When CsYbF3 (Pm-3m) is calculated with DFT (PBEsol) (remark: 4f levels left out), the median photon energy hν for optical transitions is 13.68 eV.
We ran r2SCAN meta-GGA on LaYCu2O4 (P-3m1) and found that its theoretical lowest direct band-gap energy E_dir is 2.940 eV.
We ran PET-OMat-S (machine-learned potential) on NiPt5Cu4 (P4/mmm) (remark: without LO-TO splitting) and found that its highest optical phonon frequency at Γ is 234 cm-1.
We ran DFT (PBEsol) on Hf6NO (P-3) ((0001)-plane biaxial strain: +2%) and found that its average volume per atom is 17.3 Å³/atom.